Relaxed structures from a DFT study of these cases:
- an O vacancy with added N near the interface of SiO2 on Si(001) (model 3)
- an O vacancy near the interface of SiO2 on Si(001) (model 3)

They can include metastable forms and reference structures, such as a clean host or a free molecule. Learned potentials proposed many of the starting structures, and made any amorphous part.

A periodic cell (H6NO68Si133, charge -1), relaxed in r2SCAN:
208
Lattice="10.8886 0 0 0 10.8886 0 0.5359 0.1607 30.0152" pbc="T T T"
O 8.341 2.707 0.242
O 2.837 8.187 0.152
Si 4.389 4.1 0.63
Si 1.683 7.101 0.62
Si 3.954 9.309 0.635
Si 1.303 1.257 0.708
Si 9.156 9.086 0.738
Si 7.263 1.569 0.767
Si 9.459 3.765 0.846
Si 7.465 7.37 0.764
Si 2.827 5.402 1.857
Si 5.595 8.2 1.945
Si 2.85 0.025 1.975
Si 5.681 2.766 2.044
Si 8.34 5.512 1.965
Si 0.106 8.202 1.97
Si 8.31 10.838 2.081
Si 0.064 2.594 2.175
Si 4.245 1.379 3.33
Si 1.499 4.074 3.323
Si 4.234 6.754 3.262
Si 1.47 9.56 3.349
Si 6.992 4.156 3.388
Si 9.731 6.783 3.376
Si 6.857 9.562 3.404
Si 9.64 1.25 3.513
Si 2.866 8.142 4.637
Si 2.871 2.731 4.691
Si 8.301 2.727 4.749
Si 0.174 5.423 4.736
Si 5.569 5.458 4.715
Si 8.296 8.163 4.683
Si 5.549 0.032 4.765
Si 0.155 10.836 4.814
Si 1.513 1.368 6.083
Si 6.93 1.384 6.111
Si 4.223 4.087 6.074
Si 9.688 4.065 6.091
Si 1.533 6.803 6.067
Si 6.941 6.816 6.062
Si 4.191 9.505 6.061
Si 9.643 9.486 6.11
Si 2.876 5.446 7.448
Si 8.3 5.438 7.407
Si 0.14 8.135 7.435
Si 5.58 8.166 7.429
Si 2.847 10.874 7.427
Si 0.148 2.706 7.455
Si 5.573 2.741 7.453
Si 8.3 10.889 7.453
Si 4.205 1.359 8.77
Si 9.666 1.355 8.828
Si 1.511 4.068 8.8
Si 6.954 4.098 8.801
Si 4.242 6.804 8.82
Si 9.662 6.774 8.777
Si 1.485 9.518 8.793
Si 6.928 9.528 8.802
Si 11.016 5.413 10.13
Si 8.304 8.14 10.128
Si 5.549 10.906 10.128
Si 2.873 2.705 10.161
Si 8.297 2.737 10.175
Si 5.606 5.437 10.188
Si 2.862 8.179 10.155
Si 11.034 10.871 10.178
Si 1.532 1.338 11.536
Si 6.881 1.381 11.489
Si 4.246 4.043 11.535
Si 9.688 4.08 11.544
Si 1.504 6.76 11.459
Si 6.969 6.809 11.543
Si 9.658 9.485 11.495
Si 4.201 9.579 11.519
Si 2.872 5.425 12.829
Si 11.03 8.083 12.818
Si 5.575 8.224 12.823
Si 8.223 10.857 12.756
Si 11.068 2.701 12.869
Si 8.334 5.443 12.921
Si 5.558 2.686 12.967
Si 2.869 10.905 12.975
Si 9.596 1.298 14.056
Si 4.206 6.86 14.126
Si 1.571 4.055 14.236
Si 1.481 9.417 14.19
Si 6.901 9.58 14.217
Si 6.938 4.1 14.266
Si 9.701 6.82 14.288
Si 4.208 1.351 14.459
Si 10.876 10.736 15.387
Si 8.366 2.679 15.499
Si 5.717 5.709 15.467
Si 8.273 8.229 15.522
Si 11.094 5.4 15.585
Si 2.883 8.136 15.589
Si 3.049 2.972 15.793
Si 5.619 10.837 15.774
O 1.036 0.891 16.107
Si 10.05 3.691 16.77
Si 7.391 6.55 16.798
Si 4.255 4.646 16.852
Si 1.793 6.532 16.916
Si 9.382 9.744 16.891
Si 7.3 1.18 16.955
Si 4.345 9.262 17.058
Si 0.766 2.035 17.227
O 2.292 2.619 17.263
O 3.041 5.601 17.458
O 8.374 10.925 17.461
H 3.465 10.105 17.931
O 5.104 4.085 18.127
H 9.617 4.055 18.133
O 6.859 2.092 18.25
O 1.039 7.138 18.234
O 10.013 8.991 18.206
O 11.133 1.241 18.546
N 6.872 7.111 18.47
Si 6.354 3.474 18.937
Si 5.596 8.214 18.852
Si 10.598 7.683 18.969
O 9.494 6.502 19.067
O 7.546 4.552 19.17
Si 7.939 6.126 19.416
O 6.105 9.724 19.412
Si 10.858 1.279 20.127
O 5.781 3.108 20.394
O 11.062 8.18 20.448
O 9.273 1.219 20.522
O 0.606 2.652 20.661
O 4.643 0.751 20.756
Si 5.667 10.392 20.827
O 0.652 10.835 20.768
O 3.203 2.9 21.036
O 7.911 6.345 21.033
Si 4.665 7.7 21.033
Si 4.678 2.301 21.231
O 1.619 4.986 21.332
O 3.119 7.228 21.292
Si 10.898 9.481 21.387
Si 1.74 3.368 21.546
O 6.998 10.982 21.52
O 9.308 9.734 21.625
Si 8.578 0.291 21.664
O 4.933 9.201 21.669
O 5.531 6.645 21.927
Si 2.39 6.107 22.204
Si 6.991 6.095 22.325
O 6.939 4.523 22.738
O 5.173 2.465 22.773
O 0.721 9.229 22.815
O 8.817 0.98 23.106
O 1.431 2.908 23.064
O 3.489 5.273 23.066
O 1.416 6.77 23.308
Si 6.144 3.43 23.636
O 7.536 6.945 23.595
H 1.872 3.341 23.802
Si 0.641 8.048 23.907
O 10.002 7.631 24.163
Si 8.105 1.188 24.532
O 7.155 2.497 24.485
Si 3.883 5.118 24.612
O 5.241 4.262 24.695
Si 8.596 7.187 24.783
O 7.245 10.746 24.927
O 2.655 4.273 25.272
O 4.075 6.563 25.298
O 1.281 8.538 25.299
O 9.297 1.444 25.594
O 8.782 5.783 25.584
O 5.52 8.778 25.725
H 2.764 10.546 25.739
O 8.075 8.364 25.784
Si 6.95 9.524 25.955
O 0.747 2.694 26.175
Si 4.57 7.641 26.398
Si 2.12 9.397 26.384
Si 2.026 3.587 26.593
Si 10.162 2.229 26.696
O 3.268 8.402 26.996
O 9.371 3.598 27.082
Si 8.992 5.177 27.065
O 3.148 2.643 27.268
O 5.34 4.135 27.425
O 6.948 10.181 27.442
O 5.39 6.812 27.536
O 1.121 9.945 27.539
O 1.646 4.781 27.603
O 5.364 1.429 27.737
O 10.196 6.028 27.766
O 10.392 1.176 27.913
O 7.616 5.374 27.878
Si 4.578 2.817 27.996
Si 6.028 5.439 28.117
Si 6.159 0.229 28.496
Si 0.609 5.52 28.591
Si 11.054 10.734 28.579
O 9.939 9.709 29.17
O 1.412 6.726 29.3
H 7.705 7.309 29.346
O 5.113 10.185 29.309
O 7.221 0.944 29.472
O 4.393 3.115 29.58
O 10.965 4.43 29.648
H 2.341 2.341 29.702
O 5.75 5.355 29.718
O 0.989 0.278 29.898

A periodic cell (H6NO68Si133, charge +1), relaxed in HSE06:
208
Lattice="10.8886 0 0 0 10.8886 0 0.5359 0.1607 30.0152" pbc="T T T"
O 2.824 8.189 0.19
O 8.32 2.717 0.279
Si 1.671 7.103 0.646
Si 1.296 1.252 0.742
Si 4.391 4.122 0.679
Si 3.934 9.313 0.669
Si 7.248 1.578 0.8
Si 7.463 7.371 0.799
Si 9.145 9.094 0.77
Si 9.445 3.768 0.868
Si 2.82 5.417 1.886
Si 2.833 0.019 2.01
Si 8.332 5.513 1.992
Si 0.094 8.205 1.99
Si 5.585 8.202 1.96
Si 5.672 2.771 2.079
Si 8.299 10.844 2.102
Si 0.056 2.598 2.189
Si 4.234 1.377 3.346
Si 1.492 4.074 3.331
Si 4.229 6.759 3.277
Si 6.988 4.159 3.41
Si 9.724 6.783 3.389
Si 1.458 9.554 3.37
Si 6.848 9.562 3.412
Si 9.634 1.253 3.523
Si 2.858 8.139 4.643
Si 2.859 2.729 4.694
Si 0.169 5.419 4.737
Si 5.56 5.46 4.722
Si 8.284 8.162 4.681
Si 5.541 0.03 4.767
Si 8.296 2.725 4.753
Si 0.143 10.836 4.819
Si 1.506 1.365 6.078
Si 6.924 1.381 6.102
Si 4.213 4.083 6.067
Si 9.685 4.061 6.085
Si 1.526 6.797 6.061
Si 6.933 6.816 6.058
Si 4.187 9.499 6.052
Si 9.632 9.482 6.101
Si 0.141 2.701 7.444
Si 5.565 2.734 7.433
Si 2.867 5.44 7.433
Si 8.294 5.433 7.388
Si 0.132 8.129 7.414
Si 5.571 8.164 7.418
Si 2.843 10.864 7.404
Si 8.291 10.883 7.435
Si 4.202 1.343 8.738
Si 9.656 6.767 8.749
Si 9.658 1.345 8.801
Si 1.508 4.061 8.778
Si 6.945 4.093 8.768
Si 4.228 6.798 8.797
Si 1.484 9.507 8.758
Si 6.924 9.524 8.781
Si 2.872 2.686 10.115
Si 8.285 2.73 10.13
Si 5.596 5.43 10.146
Si 11.008 5.41 10.094
Si 8.301 8.132 10.092
Si 2.846 8.167 10.128
Si 5.541 10.896 10.1
Si 11.038 10.859 10.129
Si 6.871 1.38 11.448
Si 1.485 6.753 11.433
Si 9.674 9.469 11.44
Si 1.526 1.328 11.48
Si 4.245 4.025 11.475
Si 9.673 4.073 11.483
Si 6.953 6.806 11.493
Si 4.188 9.566 11.481
Si 8.253 10.86 12.668
Si 11.055 2.693 12.79
Si 2.85 5.379 12.758
Si 8.319 5.436 12.847
Si 11.024 8.084 12.802
Si 5.561 8.204 12.783
Si 5.542 2.682 12.922
Si 2.858 10.898 12.916
Si 9.616 1.291 13.984
Si 4.184 6.797 14.049
Si 6.932 9.592 14.105
Si 1.543 4.022 14.166
Si 6.971 4.067 14.2
Si 9.688 6.774 14.229
Si 1.486 9.431 14.158
Si 4.172 1.358 14.39
Si 10.87 10.75 15.342
Si 8.397 2.661 15.428
Si 5.642 5.579 15.405
Si 8.302 8.242 15.445
Si 11.095 5.377 15.512
Si 2.855 8.078 15.526
Si 5.663 10.904 15.641
Si 2.976 2.933 15.738
O 0.984 0.866 16.158
Si 6.548 7.324 16.594
Si 4.763 8.947 16.598
Si 10.055 3.683 16.723
Si 4.146 4.592 16.818
Si 9.358 9.777 16.826
Si 7.301 1.214 16.886
Si 1.739 6.519 16.881
O 2.26 2.607 17.234
Si 0.737 2.033 17.252
O 2.987 5.601 17.426
O 8.322 10.922 17.409
H 9.547 4.124 18.038
O 4.948 3.997 18.098
O 10.01 9.046 18.132
O 6.832 2.135 18.16
O 0.932 7.102 18.175
N 6.685 7.27 18.409
O 11.086 1.31 18.593
Si 5.558 8.504 18.716
Si 6.28 3.498 18.839
O 7.387 4.696 18.863
O 9.298 6.604 18.864
Si 10.502 7.704 18.883
Si 7.776 6.22 19.279
O 6.004 9.777 19.587
H 4.654 7.707 19.94
Si 10.861 1.273 20.183
O 5.84 3.163 20.347
O 10.929 8.136 20.381
O 9.284 1.238 20.614
O 0.665 2.606 20.744
O 0.62 10.77 20.724
O 4.633 0.856 20.839
O 7.699 6.375 20.888
O 3.253 3.054 20.997
Si 5.623 10.5 20.992
Si 4.709 2.434 21.233
Si 10.848 9.427 21.353
O 1.556 4.985 21.497
Si 4.511 7.794 21.508
O 6.997 0.123 21.616
Si 1.783 3.361 21.614
O 2.999 7.31 21.635
O 9.275 9.723 21.634
Si 8.592 0.296 21.747
O 4.844 9.328 21.832
O 5.538 6.785 22.165
Si 7.036 6.162 22.345
Si 2.275 6.074 22.442
O 6.97 4.604 22.75
O 0.723 9.123 22.729
O 5.201 2.6 22.76
O 1.596 2.796 23.106
O 8.845 0.933 23.195
O 3.462 5.282 23.189
O 1.291 6.712 23.531
O 7.758 7.013 23.494
Si 6.187 3.506 23.665
H 2.006 3.219 23.866
Si 0.658 8.13 23.996
O 10.037 7.848 24.414
O 7.186 2.53 24.457
Si 8.089 1.193 24.595
O 5.304 4.332 24.733
Si 3.898 5.11 24.733
Si 8.62 7.262 24.846
O 7.173 10.785 24.967
O 1.454 8.776 25.215
O 2.705 4.201 25.344
O 4.041 6.564 25.395
O 8.777 5.839 25.602
O 9.257 1.447 25.666
O 7.948 8.378 25.802
O 5.43 8.814 25.763
Si 6.86 9.562 25.996
H 2.901 10.685 25.991
O 0.725 2.688 26.208
Si 4.525 7.665 26.485
Si 2.171 9.507 26.469
Si 10.138 2.248 26.746
Si 1.996 3.572 26.658
O 9.358 3.633 27.08
Si 8.968 5.207 27.084
O 3.224 8.415 27.081
O 3.091 2.641 27.38
O 5.261 4.173 27.469
O 1.065 9.976 27.549
O 6.883 10.21 27.474
O 1.589 4.806 27.598
O 5.37 6.846 27.601
O 5.338 1.469 27.789
O 10.156 6.053 27.807
O 7.572 5.379 27.859
O 10.363 1.209 27.968
Si 4.538 2.842 28.065
Si 5.997 5.456 28.156
Si 6.117 0.26 28.545
Si 0.575 5.534 28.619
Si 11.024 10.757 28.617
O 9.918 9.726 29.207
O 1.398 6.718 29.334
H 7.715 7.293 29.383
O 5.075 10.216 29.353
O 7.193 0.954 29.514
O 4.377 3.14 29.645
O 10.939 4.436 29.666
H 2.363 2.33 29.751
O 5.76 5.359 29.757
O 0.977 0.285 29.925

A periodic cell (H6NO68Si133, net moment 1 μB), relaxed in HSE06:
208
Lattice="10.8886 0 0 0 10.8886 0 0.5359 0.1607 30.0152" pbc="T T T"
O 2.834 8.181 0.19
O 8.329 2.708 0.279
Si 1.68 7.095 0.645
Si 1.304 1.25 0.733
Si 4.392 4.114 0.654
Si 3.948 9.304 0.664
Si 7.254 1.569 0.794
Si 7.472 7.37 0.802
Si 9.158 9.094 0.764
Si 9.451 3.764 0.865
Si 2.829 5.407 1.884
Si 2.839 0.012 2.003
Si 8.337 5.507 1.994
Si 0.101 8.198 1.99
Si 5.593 8.195 1.968
Si 5.672 2.765 2.066
Si 8.304 10.838 2.104
Si 0.062 2.592 2.188
Si 4.237 1.372 3.345
Si 1.497 4.068 3.335
Si 4.234 6.752 3.283
Si 6.986 4.151 3.407
Si 9.728 6.778 3.393
Si 1.464 9.549 3.371
Si 6.854 9.557 3.42
Si 9.638 1.249 3.526
Si 2.863 2.722 4.7
Si 0.171 5.413 4.745
Si 5.564 5.452 4.73
Si 2.861 8.134 4.65
Si 8.289 8.155 4.692
Si 5.542 0.025 4.774
Si 8.296 2.72 4.758
Si 0.147 10.83 4.824
Si 1.507 1.359 6.089
Si 6.925 1.376 6.112
Si 4.215 4.077 6.078
Si 9.684 4.056 6.095
Si 1.528 6.792 6.071
Si 6.936 6.808 6.072
Si 4.186 9.496 6.066
Si 9.636 9.478 6.112
Si 5.565 2.728 7.449
Si 2.868 5.434 7.447
Si 8.295 5.425 7.409
Si 0.133 8.124 7.429
Si 5.57 8.158 7.431
Si 2.84 10.861 7.426
Si 8.291 10.878 7.449
Si 0.14 2.695 7.457
Si 4.2 1.344 8.762
Si 9.657 1.339 8.82
Si 1.507 4.056 8.795
Si 6.944 4.082 8.792
Si 4.229 6.792 8.814
Si 9.658 6.764 8.769
Si 1.478 9.502 8.784
Si 6.92 9.52 8.797
Si 2.869 2.688 10.145
Si 11.011 5.406 10.117
Si 8.296 8.128 10.111
Si 2.848 8.164 10.149
Si 5.539 10.892 10.123
Si 8.283 2.717 10.159
Si 5.593 5.421 10.169
Si 11.025 10.852 10.16
Si 1.524 1.319 11.505
Si 6.865 1.37 11.484
Si 4.238 4.03 11.515
Si 9.672 4.069 11.505
Si 1.489 6.75 11.458
Si 6.95 6.799 11.512
Si 9.647 9.469 11.478
Si 4.187 9.563 11.508
Si 8.212 10.836 12.735
Si 11.052 2.687 12.813
Si 2.86 5.402 12.81
Si 11.016 8.081 12.816
Si 5.564 8.197 12.806
Si 8.316 5.431 12.871
Si 2.856 10.891 12.949
Si 5.536 2.676 12.957
Si 9.599 1.288 14.003
Si 4.198 6.832 14.112
Si 1.549 4.016 14.185
Si 6.961 4.073 14.23
Si 9.694 6.765 14.248
Si 1.482 9.409 14.179
Si 6.894 9.55 14.191
Si 4.193 1.327 14.433
Si 10.875 10.749 15.346
Si 8.372 2.646 15.453
Si 11.095 5.365 15.529
Si 5.663 5.618 15.452
Si 8.32 8.226 15.491
Si 2.877 8.117 15.579
Si 2.998 2.929 15.747
Si 5.601 10.811 15.743
O 1.001 0.891 16.115
Si 10.046 3.67 16.727
Si 6.637 7.28 16.698
Si 4.161 4.598 16.831
Si 9.377 9.784 16.847
Si 7.266 1.18 16.902
Si 1.743 6.524 16.879
Si 4.312 9.271 17.051
Si 0.746 2.034 17.232
O 2.267 2.615 17.236
O 2.982 5.589 17.421
O 8.341 10.93 17.41
H 3.395 10.181 17.824
O 4.969 4.005 18.107
H 9.566 4.105 18.053
O 10.03 9.051 18.148
O 6.822 2.117 18.172
O 0.945 7.103 18.18
N 6.69 7.215 18.458
O 11.095 1.288 18.558
Si 6.296 3.489 18.851
O 7.434 4.654 18.874
O 9.324 6.594 18.851
Si 10.517 7.7 18.892
Si 5.441 8.313 18.974
Si 7.81 6.186 19.296
O 6.018 9.798 19.466
Si 10.872 1.284 20.15
O 5.85 3.168 20.358
O 10.94 8.142 20.392
O 9.297 1.264 20.579
O 0.68 2.625 20.684
O 0.627 10.787 20.704
O 4.639 0.849 20.782
O 7.81 6.309 20.908
Si 5.633 10.478 20.89
O 3.264 3.035 20.993
Si 4.718 2.406 21.217
Si 4.633 7.788 21.166
Si 10.848 9.452 21.337
O 1.601 5.005 21.413
O 3.11 7.259 21.382
O 6.995 0.151 21.532
Si 1.79 3.385 21.564
O 9.272 9.747 21.596
Si 8.579 0.316 21.692
O 4.886 9.306 21.747
O 5.564 6.774 22.026
Si 2.383 6.121 22.284
Si 7.024 6.152 22.311
O 0.698 9.191 22.737
O 5.204 2.562 22.752
O 6.952 4.597 22.754
O 8.823 0.951 23.149
O 1.549 2.853 23.064
O 3.506 5.299 23.113
O 1.42 6.789 23.385
O 7.717 6.998 23.496
Si 6.172 3.493 23.65
H 1.949 3.297 23.816
Si 0.687 8.114 23.932
O 10.08 7.716 24.323
O 7.181 2.535 24.462
Si 8.096 1.205 24.56
O 5.267 4.297 24.721
Si 3.892 5.128 24.662
Si 8.637 7.236 24.8
O 7.2 10.793 24.963
O 1.415 8.725 25.218
O 2.674 4.258 25.298
O 4.064 6.567 25.352
O 9.283 1.461 25.618
O 8.766 5.827 25.598
O 8.03 8.397 25.76
O 5.49 8.794 25.753
H 2.874 10.66 25.922
Si 6.913 9.553 25.973
O 0.745 2.697 26.192
Si 4.555 7.654 26.444
Si 2.171 9.478 26.43
Si 2.019 3.59 26.617
Si 10.156 2.245 26.713
O 3.256 8.415 27.039
O 9.373 3.624 27.074
Si 8.985 5.2 27.071
O 3.135 2.658 27.311
O 5.331 4.144 27.456
O 1.094 9.955 27.544
O 6.918 10.192 27.464
O 1.62 4.789 27.609
O 5.382 6.823 27.571
O 5.347 1.442 27.785
O 10.186 6.042 27.784
O 10.379 1.19 27.927
O 7.607 5.384 27.882
Si 4.566 2.832 28.032
Si 6.024 5.447 28.141
Si 6.142 0.237 28.53
Si 0.594 5.524 28.609
Si 11.042 10.748 28.593
O 9.937 9.724 29.201
O 1.409 6.71 29.333
O 5.106 10.192 29.35
H 7.717 7.293 29.387
O 7.209 0.943 29.505
O 4.378 3.14 29.611
O 10.943 4.437 29.664
O 5.76 5.358 29.743
H 2.377 2.335 29.751
O 0.987 0.294 29.903

A periodic cell (H6NO68Si133, charge -1), relaxed in HSE06:
208
Lattice="10.8886 0 0 0 10.8886 0 0.5359 0.1607 30.0152" pbc="T T T"
O 2.839 8.175 0.188
O 8.332 2.703 0.274
Si 1.685 7.09 0.646
Si 1.309 1.242 0.733
Si 4.4 4.11 0.663
Si 3.952 9.299 0.664
Si 7.258 1.564 0.793
Si 7.476 7.364 0.8
Si 9.162 9.089 0.763
Si 9.456 3.757 0.864
Si 2.832 5.402 1.885
Si 8.343 5.501 1.992
Si 0.106 8.193 1.99
Si 5.597 8.189 1.966
Si 2.844 10.895 2.003
Si 5.679 2.76 2.069
Si 8.306 10.832 2.102
Si 0.063 2.582 2.186
Si 4.242 1.367 3.345
Si 1.499 4.059 3.333
Si 4.237 6.746 3.283
Si 6.993 4.145 3.409
Si 9.732 6.772 3.391
Si 1.468 9.544 3.37
Si 6.857 9.55 3.419
Si 9.64 1.242 3.527
Si 2.864 8.127 4.65
Si 2.866 2.715 4.7
Si 0.174 5.406 4.743
Si 5.567 5.444 4.729
Si 8.293 8.148 4.69
Si 8.3 2.713 4.76
Si 0.149 10.823 4.823
Si 5.545 10.908 4.773
Si 1.509 1.352 6.087
Si 6.927 1.369 6.113
Si 9.687 4.05 6.095
Si 4.217 4.07 6.077
Si 1.53 6.785 6.07
Si 6.939 6.8 6.069
Si 4.188 9.491 6.064
Si 9.638 9.471 6.112
Si 5.566 2.72 7.448
Si 2.871 5.428 7.446
Si 8.296 5.417 7.407
Si 0.134 8.116 7.428
Si 5.573 8.151 7.425
Si 2.841 10.854 7.425
Si 8.292 10.87 7.449
Si 0.143 2.688 7.456
Si 4.202 1.334 8.761
Si 9.658 1.332 8.818
Si 1.509 4.049 8.793
Si 6.944 4.076 8.79
Si 4.233 6.788 8.81
Si 9.658 6.757 8.769
Si 1.479 9.494 8.783
Si 6.921 9.509 8.795
Si 2.871 2.681 10.141
Si 11.012 5.399 10.114
Si 8.295 8.117 10.114
Si 2.853 8.157 10.147
Si 5.538 10.877 10.12
Si 8.281 2.707 10.156
Si 5.596 5.42 10.166
Si 11.024 10.842 10.158
Si 1.526 1.31 11.498
Si 6.862 1.356 11.476
Si 4.24 4.028 11.507
Si 9.666 4.065 11.499
Si 1.491 6.746 11.452
Si 6.948 6.793 11.522
Si 9.645 9.46 11.478
Si 4.188 9.553 11.515
Si 8.196 10.816 12.734
Si 11.047 2.677 12.795
Si 2.866 5.403 12.802
Si 11.019 8.074 12.812
Si 5.559 8.187 12.821
Si 5.537 2.67 12.941
Si 8.317 5.42 12.876
Si 2.854 10.888 12.95
Si 9.598 1.272 13.981
Si 4.21 6.805 14.13
Si 1.548 4.009 14.16
Si 6.954 4.054 14.226
Si 9.697 6.764 14.248
Si 1.485 9.398 14.181
Si 6.896 9.527 14.213
Si 4.196 1.335 14.422
Si 10.853 10.726 15.328
Si 8.373 2.627 15.427
Si 11.102 5.357 15.502
Si 5.717 5.631 15.459
Si 8.272 8.15 15.508
Si 2.897 8.124 15.579
Si 2.998 2.94 15.721
Si 5.571 10.799 15.735
O 0.959 0.869 16.122
Si 10.037 3.671 16.698
Si 6.427 7.455 16.663
Si 4.171 4.611 16.796
Si 9.336 9.75 16.803
Si 7.249 1.17 16.872
Si 1.742 6.527 16.855
Si 4.339 9.244 17.07
Si 0.732 2.037 17.213
O 2.253 2.611 17.198
O 2.982 5.591 17.396
O 8.322 10.915 17.378
H 3.363 10.203 17.738
H 9.544 4.12 18.017
O 6.829 2.122 18.146
O 4.935 3.974 18.085
O 10.033 9.062 18.113
O 0.909 7.072 18.156
N 6.601 7.252 18.445
O 11.094 1.326 18.567
Si 6.28 3.491 18.815
O 7.393 4.678 18.834
O 9.265 6.623 18.818
Si 10.483 7.697 18.85
Si 5.389 8.341 19.041
Si 7.735 6.226 19.235
O 6.024 9.81 19.55
Si 10.867 1.296 20.152
O 5.85 3.166 20.333
O 10.91 8.137 20.358
O 9.293 1.281 20.594
O 0.678 2.626 20.718
O 0.607 10.786 20.696
O 4.624 0.86 20.839
O 7.747 6.327 20.861
O 3.267 3.062 20.997
Si 5.63 10.495 20.957
Si 4.722 2.428 21.213
Si 4.661 7.812 21.244
Si 10.822 9.442 21.303
O 1.599 5.019 21.439
O 3.13 7.277 21.453
O 6.987 0.2 21.596
Si 1.795 3.396 21.576
O 9.25 9.748 21.579
Si 8.578 0.327 21.7
O 4.896 9.334 21.843
O 5.577 6.809 22.153
Si 2.389 6.126 22.313
Si 7.05 6.174 22.302
O 5.212 2.612 22.747
O 0.67 9.166 22.705
O 6.997 4.618 22.759
O 1.567 2.863 23.081
O 3.503 5.28 23.133
O 8.865 0.934 23.168
O 1.426 6.786 23.425
O 7.832 7.002 23.453
Si 6.201 3.517 23.64
H 2.002 3.296 23.819
Si 0.715 8.138 23.934
O 7.199 2.537 24.445
O 10.135 7.755 24.432
Si 8.107 1.204 24.556
O 5.31 4.323 24.728
Si 3.918 5.123 24.672
Si 8.672 7.245 24.803
O 7.2 10.799 24.966
O 1.495 8.81 25.163
O 2.716 4.236 25.319
O 4.062 6.565 25.366
O 9.279 1.46 25.635
O 8.775 5.831 25.602
O 8.013 8.39 25.751
O 5.48 8.802 25.761
Si 6.909 9.554 25.967
H 2.929 10.701 26.006
O 0.751 2.693 26.195
Si 2.199 9.505 26.435
Si 4.554 7.656 26.45
Si 2.026 3.584 26.624
Si 10.161 2.246 26.718
O 3.253 8.413 27.049
O 9.383 3.627 27.079
Si 8.987 5.201 27.073
O 3.125 2.648 27.341
O 5.317 4.144 27.462
O 1.084 9.949 27.528
O 6.921 10.19 27.462
O 1.616 4.792 27.601
O 5.385 6.825 27.578
O 5.35 1.441 27.785
O 10.181 6.044 27.798
O 10.388 1.193 27.935
O 7.603 5.374 27.876
Si 4.565 2.827 28.043
Si 6.021 5.445 28.143
Si 6.145 0.234 28.528
Si 0.595 5.52 28.611
Si 11.048 10.744 28.589
O 9.941 9.723 29.2
O 1.414 6.704 29.333
O 5.109 10.188 29.347
H 7.723 7.288 29.384
O 7.212 0.939 29.503
O 4.391 3.13 29.623
O 10.952 4.428 29.663
O 5.763 5.354 29.744
H 2.376 2.333 29.753
O 1.007 0.281 29.892
